First-principles data

Calculations on a Ta dopant on a Zr site adjacent to an Y dopant on a Zr site (Ta_Zr–Y_Zr) in monoclinic zirconium(IV) oxide (P21/c, monoclinic) (in its lowest form at each charge) with HSEsol (remark: the supercell may bias an open shell's anisotropy; not checked against measurements) yield a linear strain dependence of the formation energy under in-plane biaxial tension on (001), defect charge -1, Fermi level pinned at the valence band edge of -88 meV/% and a slope of defect formation energy vs. tensile strain, uniaxial stress along [100], charge -1, Fermi level at the valence band edge of -73 meV/%.
With HSE06, we obtain for a Ga dopant on a Mg site adjacent to a Ti dopant on a Mg site (Ga_Mg–Ti_Mg) in magnesium monoxide (charge -1, spin 1, about C2v symmetry, nucleus: Ti with 6 O at 2.16 to 2.28 Å, part of the defect and with the most spin) (remark: transition-metal guests' couplings missed their lab check; much of the isotropic part may be the PAW potential's error; the orbital term is left out, and may be large) a principal value of A(⁴⁷Ti) with the smallest magnitude of 21.8 MHz, a principal value of A(⁴⁷Ti) with the second-largest magnitude of 42.8 MHz, a principal value of A(⁴⁷Ti) with the largest magnitude of 44.4 MHz and a core correction A_1c to the isotropic ⁴⁷Ti HFCC of 49.7 MHz.
With r2SCAN, we obtain for W_i in amorphous W36Si14N50 (relaxed from the largest voids, mean over sites) (remark: not checked against measurements; a learned potential made the glass; an estimate, as the glass settled further at some sites) a heat of solution relative to bulk W of 0.55 eV.
Calculations on Si-site V in the core of the 90° Si-core Shockley partial in carborundum (F-43m, cubic) (Burgers vector 1/6⟨112⟩, line along ⟨110⟩, glide plane (111), core structure: glide set, with the double-period reconstruction, one defect per 12.3 Å of line) with r2SCAN (remark: this method missed its lab check in Si) yield an E_b to the dislocation (E_b > 0 attractive), E_F − E_VBM = 0.52 eV of 0.70 eV and an E_b to the dislocation (E_b > 0 attractive), E_F − E_VBM = 1.72 eV of 0.94 eV.
Calculations on the reactant complex (RC) for the ligand-exchange reaction WH2(O)F2 + BH3 → WH3(O)F + BH2F in the gas phase (singlet) with ωB97M-V//ωB97X-D3(BJ) (remark: not checked against measurements) yield a H_rel (298 K, separated reactants as zero) of -80.7 kJ mol⁻¹.
Calculations on a Ga atom (bonded to 4 O; 4.00 Å from the defect) at an O vacancy (charge +2; the missing O was bonded to 1 In, 1 Ga and 1 Zn; nearest metals Zn at 1.8 Å, In at 2.3 Å, Ga at 2.5 Å, Ga at 3.5 Å and In at 4.0 Å) in amorphous InGaZnO4 of low density (5.24 g/cm³) with r2SCAN (remark: such values missed their lab check; a learned potential made the glass; includes a lasting rearrangement of the glass) yield a NQCC C_Q for Ga-71 of 25.0 MHz and an asymmetry parameter η of the electric field gradient tensor of 0.47.
With HSE06 on r2SCAN geometries, we obtain for C-doped InAlP2 (P-4m2, 1.4×10²¹ cm⁻³, 12.5% of Al sites substituted) (ordered alloy, periodic array of neutral dopants, at the undoped r2SCAN lattice, site symmetry m, no spin-orbit coupling) (remark: not checked against measurements) a calculated bandgap of the undoped material of 2.265 eV.
With PBEsol on r2SCAN geometries, we obtain for an extra Al atom in amorphous Ge2As3Se5 (charge +3, Fermi level at mid-gap, mean over cells' lowest sites) (remark: not checked against measurements; a learned potential made the glass; the guest binds to a flaw of the glass in some cells) a heat of solution relative to bulk Al of 0.42 eV and an insertion energy relative to an isolated Al atom of -3.39 eV.
Calculations on the gas-phase reaction Hf(CH3O)(MeCp)2(CH3) + SiH3OSiOSiH3 → Hf(Si(CH3)(OSiH3)2)(CH3O)(MeCp)2 (second reactant: a molecular model of a twofold Si, which is a silylene; surface modeled: silica) with PW6B95-D3(BJ)//ωB97X-D3(BJ) (remark: not checked against measurements) yield a ΔH_r(T = 298 K) of -185.4 kJ mol⁻¹.
With r2SCAN+rVV10, we obtain for the reaction Si-O + H2 → Si-H + H-O of one molecule with one Si-O bond in SiO2 in a low-density amorphous state (at one 1.62 Å bond picked as typical, with the attacked Si bonded to 4 O, and the leaving O to 2 Si at an angle of 129° to the bond, with the molecule beside it, before it reacts) (remark: the glass is a bond-switching model) an attacked-Si Bader charge of 3.26 e, a net atomic charge of the leaving O from Bader analysis of -1.62 e, a QTAIM charge of the molecule's attacking H atom of 0.01 e and a Bader charge on the transferred H atom of -0.01 e.
With ωB97M-V//r2SCAN+rVV10, we obtain for the reaction SiH4(g) → SiH3* + H* (dissociative adsorption; SiH3 goes to the As atom and H to the In atom) at two bonded surface atoms (bare In and bare As) on clean InAs(110) surface (1.57 nm² cell) (remark: r2SCAN+rVV10 missed its lab check on barriers) an E_a from the adsorbed state of 1.49 eV, an E_TS − E(separated reactants) of 1.12 eV, an activation energy for the back reaction of 0.44 eV and an overall energy barrier (largest rise from any state to a later one) of 1.49 eV.
Calculations on Bi on Ge's site next to S on Ge's site in diamond-cubic Ge (Fd-3m) (at the measured lattice, charge 0, spin 1/2, about Cs symmetry, nucleus: Ge with 4 Ge at 2.45 Å, 4.0 Å from the atom with the most spin, mean of 2 alike) with DD-PBE0 on HSE06 geometries (remark: this charge is never the stable one; sensitive to the k-mesh) yield a site spin magnetisation (Voronoi-cell integration) of 0.039 electrons.
With CCSD(T)//ωB97X-D3(BJ), we obtain for gaseous CrCpF (name: (cyclopentadienyl)fluorochromium) (remark: not checked against measurements) a vertical IP of 7.25 eV, an adiabatic IP of 6.97 eV, a vertical EA of 0.53 eV, an adiabatic electron affinity E_ea of 0.85 eV and a vertical electron detachment energy of the anion of 1.48 eV.
Calculations on the gas-phase oxidative addition Rh(C2H4)2(acac) + HBr → RhH(C2H4)2(acac)Br (acac: acetylacetonate) with ωB97X-D3(BJ) yield a net charge on the Rh atom in reactant 1 by Hirshfeld partitioning of 0.36 e, a second reactant's reacting Br–H bond length of 1.42 Å, a Mayer bond index for the Br-H bond that reacts in the second reactant of 0.99 and a q_Hirshfeld(Br) in reactant 2 of -0.10 e.
With LAK + Landauer transport, we obtain for Ta at the Σ9 (221)[1-10] symmetric tilt grain boundary in fcc Rh (substituting for Rh, 4.62 solute atoms per nm²) (remark: the same calculation in r2SCAN missed its lab check on pure metals' clean boundaries; may not be converged) an added area-specific resistance vs. the undoped boundary of 0.238 fΩ m², a specific resistance of 0.634 fΩ m², a mean electron reflectivity of 59.1 % and a Landauer conductance per unit cross-sectional area of 0.9318 ×10¹⁵ S/m².
With r2SCAN, we obtain for cubic SrTiO3 (Pm-3m) with Zr on 12.5% of the Ti sites (2.1×10²¹ cm⁻³) (periodic array of neutral dopants, at the undoped r2SCAN lattice) (remark: not checked against measurements; forms that distort the whole host were lower) an average linear lattice strain if the cell were allowed to relax of 0.821 %, a dopant lattice expansion coefficient β = (Δa/a)/N of 3.91 Å³ and a calculated ΔE_g from dopant-induced strain only of -0.055 eV.
With r2SCAN, we obtain for a Pd dopant on a Ga site (Pd_Ga) in gallium monoarsenide (net spin 3 μB at charge 0 and 2 μB at charge -1) (remark: the spin is unsure; such barriers missed their lab check, and real ones can be far lower) a Marcus-theory energy barrier to electron capture, initial charge 0 of 0.33 eV and a hole capture barrier from Marcus theory (initial charge state -1) of 0.18 eV.
With transition-state theory with Eckart tunneling on CCSD(T)//ωB97X-D3(BJ), we obtain for the reaction of RuOF4 with SiH2Cl2 to form RuO(SiHCl2)F3 and HF in the gas phase (remark: not checked against measurements; its basis overbinds saddles with such heavy atoms, so the barrier is probably too low) a log10 k_HPL at 100 °C (k in cm³/molecule/s) of -31.4, a log10 k_HPL at 200 °C (k in cm³/molecule/s) of -27.9, a log10 k_HPL at 300 °C (k in cm³/molecule/s) of -25.5 and a log10 k_HPL at 400 °C (k in cm³/molecule/s) of -23.8.
Calculations on a Xe atom (in FXe; bonded to F, and to O of the surface) of reacted XeF2 (split into FXe (on O) and F (on Zn)) on fluorinated ZnO(10-10) (wurtzite) with F at 11.9 per nm² (coverage 0.75 per nm²) with HSE06 ΔSCF on r2SCAN+rVV10 geometries (remark: not checked against measurements; the surface is metastable, as it has a lower form; other products may be lower; less sure, as electrons probably drifted into a level that the hole pulls down) yield a XPS chemical shift of Xe 3d5/2 vs. Xe bonded to 2 F in XeF2(g) of -1.26 eV.
With r2SCAN, we obtain for an O atom (bonded to 1 Ga and 3 Zn at 1.82 to 2.38 Å) in a-Ga-Zn-O (cation ratio Ga:Zn = 1:5) (defect-free, quenched sample 7) (remark: such values missed their lab check; a learned potential made the glass) a NQCC C_Q for ¹⁷O of 3.81 MHz and an asymmetry parameter η of the electric field gradient tensor of 0.56.
Calculations on a Hg dopant on an Al site (Hg_Al) in α-aluminum(III) oxide (R-3c, rhombohedral) (charge +1, spin 1, about C3 symmetry, nucleus: Al with 6 O at 1.84 to 1.98 Å, 3.27 Å from the atom with the most spin, mean of 3 alike) with r2SCAN on HSE06 geometries yield an aluminum-27 nuclear quadrupole coupling eQV_zz/h of 2.56 MHz and a site spin magnetisation (Voronoi-cell integration) of -0.001 electrons.
With r2SCAN on HSE06 geometries, we obtain for a F dopant on an O site adjacent to a N dopant on an O site (F_O–N_O) in anatase (titanium(IV) oxide) (charge +1, spin 1/2, about Cs symmetry, nucleus: O with 3 Ti at 1.91 to 2.00 Å, 2.79 Å from the atom with the most spin, mean of 2 alike) (remark: this charge is never the stable one) a nuclear quadrupole coupling constant of ¹⁷O of -0.74 MHz and a site spin magnetisation (Voronoi-cell integration) of 0.035 electrons.
With PW6B95-D3(BJ)//ωB97X-D3(BJ), we obtain for the product adduct in the gas-phase ligand-exchange reaction of Ta(CH3)Cl4 with Al(CH3)3 to give Ta(CH3)2Cl3 and Al(CH3)2Cl (singlet) (remark: not checked against measurements) a H_rel (298 K, separated reactants as zero) of -94.2 kJ mol⁻¹.
Calculations on 1H-MoS2 monolayer (free-standing) with two nearest-possible S vacancies on opposite faces, plus one F atom (where it lands) with r2SCAN+rVV10 yield a highest harmonic normal-mode frequency of the guest with all host atoms fixed of 396 cm-1, a harmonic wavenumber ν̃ of the 2nd highest guest mode (rigid membrane) of 342 cm-1 and a 3rd highest harmonic wavenumber of the guest with the sheet frozen of 318 cm-1.
Calculations on a Zn atom (bonded to 4 O; 3.90 Å from the defect) at interstitial H (charge +1; as a hydroxyl; nearest metals Zn at 2.4 Å, Zn at 2.4 Å, Zn at 2.5 Å, In at 2.8 Å and Ga at 2.8 Å) in amorphous mixed oxide of indium, gallium and zinc in the atomic proportions 1:3:6 with r2SCAN (remark: not checked against measurements; a learned potential made the glass; includes a lasting rearrangement of the glass; without the cell's charged background, about 0.2 eV higher per unit of positive charge; with the core hole its sign may differ) yield a Zn 1s BE shift (initial state only) vs. mean Zn BE of the defect-free film of 0.53 eV and an initial-state ΔBE(Zn 1s) vs. the same atom without the defect of 0.28 eV.
With r2SCAN, we obtain for an O atom (bonded to 1 In and 3 Zn at 1.95 to 2.14 Å) in a-In-Zn-O (cation ratio In:Zn = 1:3) (defect-free, quenched sample 6) (remark: such values missed their lab check; a learned potential made the glass) a NQCC C_Q for ¹⁷O of -2.46 MHz and an asymmetry parameter η of the electric field gradient tensor of 0.43.
Calculations on an Al dopant on a Hf site adjacent to a N dopant on an O site (Al_Hf–N_O) in ordered Hf0.5Zr0.5O2 (Pc, monoclinic) (polar orthorhombic phase, Hf and Zr in alternate (001) planes, charge +1, spin 1/2, on the O site with 2 Hf and 1 Zr at a mean 2.11 Å, about C1 symmetry, nucleus: Zr with 7 O at 2.04 to 2.30 Å, 3.08 Å from the atom with the most spin) with HSE06 (remark: the isotropic part lacks core polarization) yield a ⁹¹Zr anisotropic hyperfine coupling constant b (A∥ = a + 2b) of -2.42 MHz.
Calculations on a wurtzite ZnO(0001) capacitor with shorted RuAl(110) electrodes (8 cation planes thick, CsCl-type RuAl strained to fit the film, abrupt single-domain model) with r2SCAN+rVV10 (remark: not checked against measurements; the electrode is strained by up to 6.2%; an electrode reconstructed; carriers spilled into the film in r2SCAN+rVV10, so barriers and fields reflect a pinned band edge, not the interface) yield an E_z in the film (+z along the out-of-plane polarization) of 6.7 MV/cm.
Calculations on a single Hf adatom on Cu(111) with transition-state theory on r2SCAN+rVV10 (remark: this method missed its lab check on barriers; the prefactor is assumed, and may be tenfold off; only a scale, as the barrier is under 3 kT) yield a site-to-site jump frequency per path along the easiest direction at 25 °C of 1.7e+12 s⁻¹, a site-to-site jump frequency per path along the easiest direction at 100 °C of 2.7e+12 s⁻¹, a site-to-site jump frequency per path along the easiest direction at 250 °C of 5.1e+12 s⁻¹ and a site-to-site jump frequency per path along the easiest direction at 400 °C of 7.8e+12 s⁻¹.
Calculations on an added fluorine atom in amorphous Ru37Ta37N26 (in one cell, at the most stable site, with nearby atoms Ta 2.16, Ta 2.19, Ta 2.59 Å away, without zero-point energy) with RPBE on rescaled r2SCAN geometries (remark: not checked against measurements; a most stable site has a host atom moved to another place, and a lower one may have been missed; a learned potential made the glass) yield an incorporation energy per atom at the most stable site (F2 gas reference) of -2.57 eV.
With harmonic transition-state theory on r2SCAN+rVV10//rev-vdW-DF2, we obtain for Al(CH3)2Cl(ads) → Al(CH3)Cl(ads) + CH3(ads) on RuAl(100) (Al termination, Al precoverage 14.9 nm⁻²) (1.07 nm² cell) (remark: the same calculation in rev-vdW-DF2 missed its lab check on clean surfaces' barriers; the barrier may be too high, as the path starts above the reactants' lowest state; the layer is metastable; no saddle was found on the path; may be too fast, as any rise to the separated fragments isn't counted) a base-10 logarithm of the forward reaction rate constant in s⁻¹ at 200 °C of 10.1, a base-10 logarithm of the forward reaction rate constant in s⁻¹ at 300 °C of 10.6, a base-10 logarithm of the forward reaction rate constant in s⁻¹ at 400 °C of 11.1 and a reactive sticking coefficient at 300 °C (log10) of 0.0.
With r2SCAN+rVV10, we obtain for Pca2₁ Hf0.5Zr0.5O2 with 12.5% Ta on cation sites and 6.25% N on anion sites (stress-free, one quasi-random Hf14Zr14Ta4O60N4 cell) a volume per cation site of 33.22 Å³ and a mean polar displacement of the anions from their fluorite sites of 0.286 Å.